First-principles data

Crystal, Space group, System, Functional, Remark, Result
indium gallium zinc oxide, R3m, "zirconium atom occupying a gallium lattice site, modeled as ordered, net charge +1 per defect, ignoring phonon scattering by free carriers, mean over all directions", r2SCAN + T-matrix and Boltzmann transport, "this method missed its lab check on dopants that give free carriers; the defect's scattering is probably a little low; the real, disordered material conducts heat much less well", critical defect density n_c for a 10% loss of lattice thermal conductivity (LTC) at 300 K 2.2e+20 cm⁻³
wurtzite BeO, P63mc, "H on O's site, charge -1, H relaxed off the site, like an interstitial beside a vacancy, no free-carrier scattering, averaged over directions", HSE06 (partly with r2SCAN force constants) + T-matrix and Boltzmann transport, the same calculation in r2SCAN missed its lab check on dopants that give free carriers; the defect's scattering is probably a little low, critical defect density n_c for a 10% loss of lattice thermal conductivity (LTC) at 300 K 6.4e+18 cm⁻³; critical defect density n_c for a 50% loss of lattice thermal conductivity (LTC) at 300 K 7.3e+19 cm⁻³
diamond (carbon), -, "C vacancy, charge state +2, free-carrier scattering neglected", r2SCAN + T-matrix and Boltzmann transport, this method missed its lab check on dopants that give free carriers; a lower structure may have been missed; this charge state may not be the stable one, critical defect density n_c for a 10% loss of lattice thermal conductivity (LTC) at 300 K 1.7e+18 cm⁻³; critical defect density n_c for a 50% loss of lattice thermal conductivity (LTC) at 300 K 2.3e+19 cm⁻³
cubic boron arsenide, F-43m, "hydrogen atom occupying an arsenic lattice site, neutral, H relaxed off-center", PBEsol (partly with r2SCAN force constants) + T-matrix and Boltzmann transport, "the same calculation in r2SCAN missed its lab check; from a small supercell, whose images affect the defect strongly", critical defect density n_c for a 10% loss of lattice thermal conductivity (LTC) at 300 K 3.5e+17 cm⁻³; critical defect density n_c for a 50% loss of lattice thermal conductivity (LTC) at 300 K 3.5e+18 cm⁻³
magnesium oxide, -, "niobium atom occupying a magnesium lattice site, charge q = 0, 2S = 3", PBEsol (partly with r2SCAN force constants) + T-matrix and Boltzmann transport, the same calculation in r2SCAN missed its lab check; leaves out scattering by the defect's spin or reorientation, critical defect density n_c for a 10% loss of lattice thermal conductivity (LTC) at 300 K 2.4e+19 cm⁻³; critical defect density n_c for a 50% loss of lattice thermal conductivity (LTC) at 300 K 4.1e+20 cm⁻³
aluminum arsenide, -, "nickel interstitial, uncharged", PBEsol (partly with r2SCAN force constants) + T-matrix and Boltzmann transport, "the same calculation in r2SCAN missed its lab check; rough, as an atom is too loosely held to be harmonic", critical defect density n_c for a 10% loss of lattice thermal conductivity (LTC) at 300 K 3.3e+18 cm⁻³; critical defect density n_c for a 50% loss of lattice thermal conductivity (LTC) at 300 K 5.7e+19 cm⁻³
zinc-blende GeSi, F-43m, "Mg on Si's site, ordered model, charge -2, no free-carrier scattering", HSE06 (partly with r2SCAN force constants) + T-matrix and Boltzmann transport, "the same calculation in r2SCAN missed its lab check on dopants that give free carriers; the change in the bonds probably reaches beyond the atoms calculated; the real, disordered material conducts heat much less well", critical defect density n_c for a 10% loss of lattice thermal conductivity (LTC) at 300 K 2.6e+18 cm⁻³; critical defect density n_c for a 50% loss of lattice thermal conductivity (LTC) at 300 K 4.8e+19 cm⁻³
zinc oxide, -, "sulfur atom occupying an oxygen lattice site, charge state 0, orientational average", PBEsol (partly with r2SCAN force constants) + T-matrix and Boltzmann transport, the same calculation in r2SCAN missed its lab check, critical defect density n_c for a 10% loss of lattice thermal conductivity (LTC) at 300 K 4.2e+19 cm⁻³; critical defect density n_c for a 50% loss of lattice thermal conductivity (LTC) at 300 K 8.4e+20 cm⁻³